Simulation summary

| Crystal | Symmetry | Theory | Volume [Å³ per atom] |
|---|---|---|---|
| ZnMnSe2 | I-42d | r2SCAN | 24 |